Ta2 W5 [No. 12] / SevenNet-0 (machine-learned potential) / heat of formation -0.2 eV per atom
Pt2 S2 Se4 Sn1 [No. 164] / LDA (remark: doubtful: it includes the strain energy of another functional's geometry) / heat of formation -0.4 eV per atom
O8 Sn1 Sr1 V2 [No. 164] / r2SCAN / heat of formation -2.6 eV per atom
6H-BaRuO3 [P63/mmc] / r2SCAN / heat of formation -2.1 eV per atom
B3 Rb1 S5 [No. 1] / rSCAN (remark: doubtful: it includes the strain energy of another functional's geometry) / heat of formation -0.8 eV per atom
C2 Co1 Pd5 [No. 5] / r2SCAN / heat of formation 0.2 eV per atom
Al6 Ga1 N8 Sc1 [No. 156] / PET-MAD-S 1.6 (machine-learned potential) / heat of formation -1.5 eV per atom
Ag1 Br4 Ca1 [No. 140] / optB88-vdW / heat of formation -1.5 eV per atom
Co1 Ga5 Y1 [No. 123] / PBEsol / heat of formation -0.5 eV per atom
Cu4 La2 P3 [No. 119] / PBEsol / heat of formation -0.7 eV per atom
Se10 Sn1 Ti4 [No. 164] / PET-OMAD-S (machine-learned potential) (remark: doubtful: it includes the strain energy of another functional's geometry) / heat of formation -1.0 eV per atom
Co3 O8 P2 [No. 2] / PBEsol / heat of formation -1.5 eV per atom
Al1 Nb2 Pt4 Ti1 [No. 166] / MS2 (remark: doubtful: it includes the strain energy of another functional's geometry) / heat of formation -0.6 eV per atom
Cu1 K1 Se3 U1 [No. 63] / LDA / heat of formation -1.0 eV per atom
Al1 Hf2 Zn1 [No. 38] / r2SCAN+SOC / heat of formation -0.3 eV per atom
Co1 Rb1 S2 [No. 166] / HSE06 (remark: doubtful: it includes the strain energy of another functional's geometry) / heat of formation -0.7 eV per atom